First-principles data

Within HSE06 with spin–orbit coupling, LaTiAsO₂ (Cmcm, no. 63) is found to have a undoped conductivity over relaxation time (c, 300 K) of 2.6 ×10¹⁸ per Ω m s, a undoped conductivity over relaxation time (c, 600 K) of 9.4 ×10¹⁸ per Ω m s and a undoped conductivity over relaxation time (c, 900 K) of 18 ×10¹⁸ per Ω m s.